Calculated properties

DFT (r2SCAN) run on Ruddlesden-Popper Ba2ZrO4, Ga_{Zr}, sublattice concentration 1/5 finished: net spin magnetisation per cell = 1 μ_B, largest single-site spin moment (m_max) = 0.121 μ_B
DFT (r2SCAN) run on tetragonal MgSc3Fe2 (space group P4/mmm), (101) surface, d_slab = 11.9 Å finished: electronic DOS in a window of about ±0.2 eV centered on the Fermi energy = 0.794 states/eV per atom, spin polarization near E_F = -7.04 %, largest single-site spin moment (m_max) = 2.889 μ_B
hybrid DFT (HSE06) run on monoclinic ZrTi5C6 (space group C2/m), (010) surface, d_slab = 13.9 Å finished: WF = 4.2 eV
GAM run on monoclinic ordered Cd0.25Zn0.75S (space group Cm), (010) surface, d_slab = 5.8 Å finished: electron affinity = 3.5 eV
BEEF-vdW run on tetragonal Ca4Ni3Bi8 (space group P-4m2), v_{Ca}⁰ (11-fold site), 30 atoms per supercell, pure elements as reference (remark: doubtful: it includes the strain energy of another functional's geometry) finished: E_f = 2.1 eV
DFT (r2SCAN) run on Sc3CoAu2 (space group P4/mmm) finished: electronic DOS in a window of about ±0.4 eV centered on the Fermi energy = 0.611 states/eV per atom, spin polarization near E_F = 8.60 %, Hill shear modulus = 42.65 GPa, modulus of elasticity (Hill average) = 113.3 GPa, c11 = 156.8 GPa, c12 = 70.79 GPa
hybrid DFT (HSE06) run on YCu4P2 (space group P42/mnm), neutral Y vacancy, 28-atom cell, from the pure elements (remark: doubtful: it includes the strain energy of another functional's geometry) finished: E_f = 3.8 eV
HISS run on orthorhombic V2WSi6 (space group C222), (001) surface, d_slab = 6.4 Å (remark: doubtful: it includes the strain energy of another functional's geometry) finished: surface energy γ = 2.5 J m⁻²